Within PBEsol+DMFT, B20 CoGe in P213 is found to have a largest long-lived d-shell local moment in the paramagnetic state of 0.124 μ_B, a highest instantaneous on-site magnetic moment of the d electrons of 1.360 μ_B and a quasiparticle mass renormalization of 1.372.
AgGaS₂ in P3m1 (under uniaxial strain of -1.5% in the [112̄0] direction) was studied in DFT-HSE06, where its calculated band gap equals 1.59 eV. Experimentally, unstrained AgGaS2 (I-42d) has a band gap of 2.62 eV (298 K).
Ta₃W₂Mo₃ in Pmmm ((001) in-plane biaxial strain of +1%) was studied in MN15-L, where its N(E) within ~0.2 eV of EF equals 0.498 states/eV per atom.
MnGe₂SSe₂ in Imm2 was studied in MACE-MPA-0 (machine-learned potential), where its E_form equals -0.29 eV per atom.
MnCo₃Al₂ in P3̄m1 was studied in DFT-r2SCAN, where its calculated band gap equals 0.00 eV.
Within DFT-HSE06, ordered Mg₀.₂₅Cd₀.₅Hg₀.₂₅S in I4̄2m (under uniaxial strain of +1.6% in the [100] direction) is found to have a calculated minimum direct energy gap of 2.193 eV, a median optical excitation energy of 7.016 eV, an E_strain of 0.572 meV/atom and a uniaxial tensile stress (negative in compression) of 0.495 GPa.
Fe3Pt4Ga in Pmmm was studied in DFT-HSE06, where its calculated band gap equals 0.00 eV.
Within MACE-MPA-0 (machine-learned potential), ScPb₂TaO₆ in P4/mmm is found to have an E_form of -2.48 eV per atom.
hcp Cu ((0001) in-plane biaxial strain of +1.5%) was studied in WC, where its N(E) within ~0.2 eV of EF equals 0.329 states/eV per atom and its ⟨vF⟩ equals 9.462 10⁵ m/s.
Within HLE16, SnS₂ in Fd3̄m (shear strain of +3.6% between the [001] and [110] directions) (remark: doubtful) is found to have a hole effective mass (harmonic mean over directions) of 1.279 m_e.
Nb₄WCr₃N₄ in Amm2 (under uniaxial strain of +1% in the [100] direction) was studied in DFT-r2SCAN, where its d_max from N to its first coordination shell equals 2.338 Å and its average transverse strain equals -0.266 %.
TiCo₂Al in P4/mmm was studied in DFT-PBEsol, where its net magnetic moment μ equals 0.11 μB/atom. As measured, TiCo2Al (L2_1, Fm-3m) has a saturation moment per atom of 0.175 μB.
Fe₆GaTl in P4/mmm was studied in PET-OMat-S (machine-learned potential), where its V/N equals 13.2 Å3/atom.
TiSn₃S₈ in P3m1 (under uniaxial strain of +1% in the [11̄00] direction) was studied in r2SCAN+D3(BJ), where its average transverse strain equals -0.258 %.
Ru₂RhNi₂Ga₅ in R3̄m was studied in SevenNet-l3i5 (machine-learned potential), where its K0 equals 174 GPa.
Zr₂Ta₂Ge₃ in C2/m was studied in PET-OMAD-S (machine-learned potential), where its K0 equals 143 GPa.